First-principles data

Compound, Space group, Case, Functional, Result
Ca2TiBiO6, R3, -, DFT (PBEsol), ΔE_f -2.54 eV per atom
scheelite ErAsO₄, -, -, MACE-MPA-0 (machine-learned potential), lowest Γ-point phonon frequency excluding acoustic modes (imaginary reported as negative) 108.1 cm-1
BaCaO2, P4/nmm, -, DFT (r2SCAN), cell volume per atom 18.7 Å^3/atom
Zn4O3S, I-42m, -0.8% uniaxial strain along [110], hybrid DFT (HSE06), calculated bandgap energy 2.28 eV